Calculated properties

Within HSE06, an Ir-on-Zr substitution (Ir_Zr) in monoclinic ZrO2 (space group No. 14) (charge -2, spin 1/2, about C1 symmetry, nucleus: Zr with 7 O at 2.06 to 2.29 Å and 1 Ir at 2.83 Å, 2.83 Å from the atom with the most spin) (remark: not checked against measurements; this charge is never the stable one) is found to have a CQ(⁹¹Zr) of -18.4 MHz and an electric field gradient asymmetry parameter of 0.49. Within DD-PBE0 on HSE06 geometries, a C-on-O substitution adjacent to a Ti-on-Hf substitution (C_O–Ti_Hf) in HfZrO4 (space group No. 7) (polar orthorhombic phase, Hf and Zr in alternate (001) planes, charge -1, spin 1/2, on the O site with 2 Hf and 1 Zr at a mean 2.11 Å, about C1 symmetry, nucleus: Zr with 6 O at 2.03 to 2.32 Å and 1 C at 2.27 Å, 2.27 Å from the atom with the most spin) (remark: not checked against measurements; this charge is never the stable one) is found to have a CQ(⁹¹Zr) of 18.0 MHz. Within DD-PBE0 on HSE06 geometries, an O-site vacancy adjacent to H in an interstitial position (V_O–H_i) in zircon (ZrSiO4) (charge 0, spin 1/2, about Cs symmetry, nucleus: Zr with 7 O at 2.09 to 2.30 Å and 1 H at 2.36 Å, 3.76 Å from the atom with the most spin) (remark: not checked against measurements; this charge is never the stable one) is found to have a CQ(⁹¹Zr) of -43.9 MHz.